Formula & Symmetry & Case & Functional & Remark & Result \\
\hline
Au$_2$In$_3$ & No. 164 & - & PET-OMat-S (machine-learned potential) & - & volume 24 Å³/atom \\
La$_2$VWN$_4$ & No. 123 & (1+1) SL & PBEsol & - & bulk modulus 195 GPa \\
Ni2Pd2GeSi & P4mm & 1 + 1 superlattice & r²SCAN & - & volume 14 Å³/atom \\
Cr$_3$Sn & No. 223 & - & SevenNet-0 (machine-learned potential) & - & Poisson's ratio (Hill average) 0.410; longitudinal speed of sound in a polycrystal 5.716 km/s; transverse speed of sound in a polycrystal 2.230 km/s; elastic Debye temperature 317.7 K \\
Zr$_2$Ti$_2$Ag & No. 65 & (1+1) SL & PBEsol & - & formation energy 0.0 eV/atom \\
SrPdAu$_4$ & No. 187 & - & rSCAN & - & density of states within about 0.4 eV of the Fermi level 0.268 states/eV per atom \\
MgZnSe$_2$ & No. 113 & (2+2) SL & PBEsol & - & hole mass (harmonic mean over directions) 0.533 m_e \\
PtAuNiGa & No. 129 & (1+1) SL & PBEsol & - & density of states within about 0.4 eV of the Fermi level 0.661 states/eV per atom; shear modulus (Hill average) 50.10 GPa; Young's modulus (Hill average) 138.5 GPa; Poisson's ratio (Hill average) 0.382; longitudinal speed of sound in a polycrystal 4.137 km/s; transverse speed of sound in a polycrystal 1.807 km/s \\
TiAlB$_4$ & No. 191 & (2+2) SL & r²SCAN & - & volume 8 Å³/atom \\
CuAgSc2S4 & I-4 & 1 + 1 superlattice & MACE-MPA-0 (machine-learned potential) & - & bulk modulus 59 GPa \\
HfTiAs & No. 35 & (2+2) SL & r²SCAN & - & formation energy -0.8 eV/atom \\
MnSeS & No. 164 & (4+4) SL & r²SCAN+rVV10 & - & formation energy -0.8 eV/atom \\
CuAgRb$_{2}$Te$_{2}$ & P$\bar{6}$m2, hexagonal & - & TPSSh & - & computed band gap 1.1 eV \\
ScCu2Ag3 & Imm2 & - & PBEsol & - & formation energy -0.1 eV/atom \\
BaAg$_2$Pd & No. 63 & - & r²SCAN & - & formation energy -0.3 eV/atom \\
Sc$_2$HfZrN$_4$ & No. 123 & (2+2) SL & r²SCAN-L & - & density of states within about 0.4 eV of the Fermi level 0.224 states/eV per atom \\
Na$_4$SiGeO$_6$ & No. 8 & (1+1) SL & r²SCAN & - & mean electron effective mass 0.46 m_e \\
MoWV$_8$ & No. 83 & (1+1) SL & EV93 & - & density of states within about 0.4 eV of the Fermi level 1.356 states/eV per atom \\
Cu5Pt5InPb & Pmmm & 1 + 1 superlattice & HSE06 & - & density of states within about 0.4 eV of the Fermi level 0.228 states/eV per atom \\
CaMgSn$_2$O$_6$ & No. 38 & (1+1) SL & SevenNet-0+D3(BJ) (machine-learned potential) & - & volume 12 Å³/atom \\
SrIr$_2$B$_2$ & No. 70 & - & PBEsol & - & formation energy -0.6 eV/atom \\
VSe$_2$ (vanadium(IV) selenide) & No. 160 & - & rev-vdW-DF2 & - & volume 20 Å³/atom \\
ZrNi2Si2 & I4/mmm & - & PBEsol & - & formation energy -0.9 eV/atom \\
Ir3Sn & Pm-3m & - & r²SCAN & - & formation energy 0.0 eV/atom \\
MoWN$_4$ & No. 187 & (2+2) SL & PBEsol & - & volume 9 Å³/atom \\
Sn$_2$MoWO$_8$ & No. 44 & (1+1) SL & revTPSS & - & density of states within about 0.4 eV of the Fermi level 0.326 states/eV per atom; spin polarisation near the Fermi level 22.86 %; largest spin moment on one atom 2.179 μB \\
ZnSiSbAs & No. 24 & (1+1) SL & PET-OMat-S (machine-learned potential) & - & formation energy 0.0 eV/atom \\
ScAlTe$_2$ & No. 164 & (4+4) SL & LDA & - & volume 24 Å³/atom \\
CaIrPtGe$_2$ & No. 129 & - & rMS-RPBEl & doubtful: it includes the strain energy of another functional's geometry & formation energy -0.8 eV/atom \\
HfVNi2Ge2 & Pmm2 & 2 + 2 superlattice & r²SCAN & - & mean distance from Hf to its 14 nearest neighbours 2.841 Å \\
MgCdZn$_2$Se$_4$ & No. 25 & - & HSE06 & - & mean electron effective mass 0.15 m_e \\
TaRh & No. 51 & - & r²SCAN+rVV10 & - & density of states within about 0.4 eV of the Fermi level 0.838 states/eV per atom \\